Computed values

* Y2ScGaAlN5 (Cm): LDA (remark: doubtful: it includes the strain energy of another functional's geometry) energy of mixing from Y2Sc2AlN5 and Y2Ga2AlN5 in the Cm structure 19.24 meV/atom